Calculations on Cu1 Pt1 Ti2 (#139) with r2SCAN meta-GGA yield an ε_2^inter(0.5 eV) of 88, an ε_2^inter(0.75 eV) of 40, an ε_2^inter(1 eV) of 34, an ε_2^inter(1.25 eV) of 27, an ε_2^inter(1.5 eV) of 20 and an ε_2^inter(2 eV) of 14.
With r2SCAN meta-GGA, we obtain for Nb4CoGa (P4/mcc) an ε_2^inter(0.5 eV) of 78, an ε_2^inter(0.75 eV) of 59, an ε_2^inter(1 eV) of 50, an ε_2^inter(1.25 eV) of 37, an ε_2^inter(1.5 eV) of 33 and an ε_2^inter(2 eV) of 30.
Calculations on Si4 Ta1 W1 (#12) with r2SCAN meta-GGA yield an ε_2^inter(3 eV) of 18 and an ε_2^inter(5 eV) of 23.
Calculations on Ga1 Ir1 Sr1 Zn2 (#123) with r2SCAN meta-GGA yield an ε_2^inter(3 eV) of 15 and an ε_2^inter(5 eV) of 9.1.
Calculations on Cu1 Ni3 O6 (#65) with r2SCAN+U yield an ε_2^inter(3 eV) of 9.6 and an ε_2^inter(5 eV) of 4.0.
Calculations on Y2Ru3RhSi4 (P-4m2) with r2SCAN meta-GGA yield an ε_2^inter(0.5 eV) of 32, an ε_2^inter(0.75 eV) of 27, an ε_2^inter(1 eV) of 23, an ε_2^inter(1.25 eV) of 12, an ε_2^inter(1.5 eV) of 13 and an ε_2^inter(2 eV) of 16.
With r2SCAN meta-GGA, we obtain for HfTaIr2 (P4/mmm) an ε_2^inter(0.5 eV) of 64, an ε_2^inter(0.75 eV) of 27, an ε_2^inter(1 eV) of 11, an ε_2^inter(1.25 eV) of 9.8, an ε_2^inter(1.5 eV) of 12 and an ε_2^inter(2 eV) of 16.
With r2SCAN meta-GGA, we obtain for Ga1 Ge1 N2 Sc4 (#187) an ε_2^inter(0.5 eV) of 27, an ε_2^inter(0.75 eV) of 19, an ε_2^inter(1 eV) of 26, an ε_2^inter(1.25 eV) of 40, an ε_2^inter(1.5 eV) of 18 and an ε_2^inter(2 eV) of 11.
With r2SCAN meta-GGA, we obtain for In2 Mg3 Sc4 (#164) an ε_2^inter(0.5 eV) of 69, an ε_2^inter(0.75 eV) of 46, an ε_2^inter(1 eV) of 32, an ε_2^inter(1.25 eV) of 32, an ε_2^inter(1.5 eV) of 28 and an ε_2^inter(2 eV) of 16.
With r2SCAN meta-GGA, we obtain for ordered Ba0.75Ca0.25Ag (#123) an ε_2^inter(3 eV) of 8.5 and an ε_2^inter(5 eV) of 3.9.
Calculations on Hf6 Mn1 Ru5 (#71) with r2SCAN meta-GGA yield an ε_2^inter(3 eV) of 20 and an ε_2^inter(5 eV) of 14.
With r2SCAN meta-GGA, we obtain for Hf3TiIn2C2 (P3m1) an ε_2^inter(3 eV) of 13 and an ε_2^inter(5 eV) of 11.
With r2SCAN+rVV10, we obtain for SnSiP (Cmcm) an ε_2^inter(3 eV) of 19 and an ε_2^inter(5 eV) of 12.
With r2SCAN meta-GGA, we obtain for Al1 Cr3 Nb2 (#166) an ε_2^inter(0.5 eV) of 71, an ε_2^inter(0.75 eV) of 57, an ε_2^inter(1 eV) of 55, an ε_2^inter(1.25 eV) of 45, an ε_2^inter(1.5 eV) of 39 and an ε_2^inter(2 eV) of 32.
Calculations on PdAuZn6 (C2/m) with r2SCAN meta-GGA yield an ε_2^inter(0.5 eV) of 40, an ε_2^inter(0.75 eV) of 38, an ε_2^inter(1 eV) of 42, an ε_2^inter(1.25 eV) of 36, an ε_2^inter(1.5 eV) of 31 and an ε_2^inter(2 eV) of 21.
With r2SCAN meta-GGA, we obtain for Ge2 Ni2 Th1 (#139) an ε_2^inter(3 eV) of 9.3 and an ε_2^inter(5 eV) of 13.